DFT results

Within DFT-r2SCAN, a (11-21)-oriented β-Nb2C surface is found to have an E_surf of 2.70 J/m².

Within DFT-r2SCAN, a (11-23)-oriented Hg4SeS3 surface (#160) is found to have an E_surf of 0.25 J/m².